Calculated properties

We ran r2SCAN+rVV10 on the reaction MeOH → OMe* + H* (dissociative adsorption) on bare AlN film surface, (10-10) orientation (0.93 nm² simulation cell) and found that its transition-state interatomic distance of the H–N bond made in the reaction is 1.64 angstrom, its transition-state interatomic distance of the O–Al bond made in the reaction is 1.87 angstrom, its transition-state interatomic distance of the H–O bond broken in the reaction is 1.08 angstrom and its lower bound on the imaginary vibrational wavenumber of the transition state is 349 cm-1.